{"formula": "Ti3NiZn2", "sg": "P4mm, tetragonal", "xc": "DFT-r2SCAN", "number of electrons per f.u. not assigned to any atom": 0.26}
{"formula": "CaY12Co6", "sg": "Im-3, cubic", "xc": "DFT-r2SCAN", "number of electrons per f.u. not assigned to any atom": 0.52}
{"formula": "TiCu", "sg": "P4mm, tetragonal", "xc": "DFT-r2SCAN", "number of electrons per f.u. not assigned to any atom": 0.10}
{"formula": "Sr5Zn2Bi", "sg": "I4/mcm, tetragonal", "xc": "DFT-r2SCAN", "number of electrons per f.u. not assigned to any atom": 0.13}
{"formula": "Sc2HfN2", "sg": "R-3m, rhombohedral", "xc": "DFT-r2SCAN", "number of electrons per f.u. not assigned to any atom": 0.18}
{"formula": "Y4NiIn", "sg": "F-43m, cubic", "xc": "DFT-r2SCAN", "number of electrons per f.u. not assigned to any atom": 0.28}
{"formula": "Sr5Ag3", "sg": "I4/mcm, tetragonal", "xc": "DFT-r2SCAN", "number of electrons per f.u. not assigned to any atom": 0.16}
{"formula": "HfZr2Pt", "sg": "P4/mmm, tetragonal", "xc": "DFT-r2SCAN", "number of electrons per f.u. not assigned to any atom": 0.12}
{"formula": "Y5Pd2Al", "sg": "I4/mcm, tetragonal", "xc": "DFT-r2SCAN", "number of electrons per f.u. not assigned to any atom": 0.10}
{"formula": "CaMg14Sn", "sg": "Amm2, orthorhombic", "xc": "DFT-r2SCAN", "number of electrons per f.u. not assigned to any atom": 0.45}
{"formula": "Zr5Pd", "sg": "P4/mmm, tetragonal", "xc": "DFT-r2SCAN", "number of electrons per f.u. not assigned to any atom": 0.17}
{"formula": "HfTi3Rh2", "sg": "P4mm, tetragonal", "xc": "DFT-r2SCAN", "number of electrons per f.u. not assigned to any atom": 0.18}